The Al(Hf)-Al(Hf) associate in monoclinic HfO₂ (total spin moment of 1 μB in the +1 charge state and 0 μB in the 0 charge state) was studied in HISS (remark: the same atoms are lower as another defect; such values missed their lab check), where its vertical emission energy for radiative electron capture at charge state +1 equals 3.55 eV.
The reaction O-SiH2(SiH3)* + NH3 → O-SiH2(NH2)* + SiH4 (co-reactant's ligand exchange; following O-H* + Si3H8 → O-SiH2(SiH3)* + SiH4; the grafted Si is bonded to one O of the surface) on α-cristobalite SiO₂(101) slab with 4.9 single Si–OH groups per square nanometer of surface (1.63 nm² surface cell) was studied in r2SCAN+rVV10 (remark: this method missed its lab check on barriers; a higher saddle may lie on the way), where its activation energy from the adsorbed state equals 1.64 eV, its TS energy relative to isolated reactants equals 0.85 eV and its backward activation energy from the adsorbed product complex equals 1.71 eV.
Within HSE06 hybrid DFT, C on Al's site next to Zn on Al's site in alpha-Al2O3 in R-3c (charge +3, spin 3/2, about C3 symmetry) (remark: a state with opposed spins is lower; the ground state is unsure) is found to have a N↑ − N↓ summed over all Al atoms of -0.04 electrons, a N↑ − N↓ summed over all C atoms of 0.00 electrons, a N↑ − N↓ summed over all O atoms of 3.04 electrons and a N↑ − N↓ summed over all Zn atoms of 0.00 electrons.
the reaction Ru(hfac)2(CO)2* → Ru(hfac)2(CO)* + CO* on Ru(0001) precovered with 23.9 B per nm² (1.59 nm² cell, hfac: hexafluoroacetylacetonate) was studied in harmonic transition-state theory on RPBE//rev-vdW-DF2 (remark: the barrier may be too high, as the path starts above the reactants' lowest state; the search may have missed a lower arrangement of the layer; may be too fast, as any rise to the separated fragments isn't counted; the reactant is unbound in this method, so this means little), where its log10 k_fwd (s⁻¹) at 200 °C equals -8.3, its log10 k_fwd (s⁻¹) at 300 °C equals -4.5 and its log10 k_fwd (s⁻¹) at 400 °C equals -1.9.
The O atom (of those within 4 Å) whose 1s level changes most at an O vacancy (charge 0) in amorphous In-Ga-O with In:Ga = 1:1 was studied in r2SCAN meta-GGA (remark: such values missed their lab check; a learned potential made the glass; some sites may ionize in a larger cell; some sites aren't minima in HSE06; some sites include a lasting rearrangement of the glass), where its mean absolute nuclear quadrupole coupling constant C_Q of oxygen-17 across the 3 sites bonded to 2 indium and 2 gallium neighbours equals 3.19 MHz, its size of the quadrupole coupling C_Q of ¹⁷O, mean over the 3 sites where it's bonded to 3 In equals 4.24 MHz, its mean absolute nuclear quadrupole coupling constant C_Q of oxygen-17 across the 3 sites bonded to 3 indium and 1 gallium neighbours equals 3.26 MHz and its mean absolute nuclear quadrupole coupling constant C_Q of oxygen-17 across the 5 sites bonded to 1 indium and 2 gallium neighbours equals 5.10 MHz.
The etch step (*Si)GeCl3 + HF(g) + H2O(g) → *SiH + GeCl3F(g) + H2O(g) (HF breaking the last Ge-Si back bond, with H2O as the proton's relay) on Si(111) with a monolayer of H (one on each outermost Si atom) (1.15 nm² supercell) was studied in RPBE//r2SCAN+rVV10 (remark: r2SCAN+rVV10 missed its lab check on barriers), where its activation energy from the adsorbed state equals 2.92 eV, its TS energy relative to isolated reactants equals 2.61 eV and its backward barrier from the surface-bound products equals 2.66 eV.